First-principles data

We ran rVV10 on C3H3BrN2S3 [No. 11] and found that its V/N is 16.0 Å3/atom.

When C4H16Cl4FeN2 [No. 14] (at 0.5 GPa) is calculated with r2SCAN+D3(BJ) (remark: without LO-TO splitting), the highest phonon wavenumber at q = 0 (without LO–TO splitting) is 3376 cm^-1.